Calculated properties

r2SCAN ΔSCF predicts that an O atom (neighbours Ga at 1.85 Å (which has 4 O), Zn at 2.10 Å (4 O), In at 2.22 Å (5 O), In at 2.25 Å (5 O)) in underdense amorphous InGaZnO₄ of density 5.24 g/cm³ (defect-free, quenched sample 7) (remark: not checked against measurements; a learned potential made the glass) has an O 1s XPS binding energy shift vs. the mean over O atoms in the defect-free film of -0.06 eV.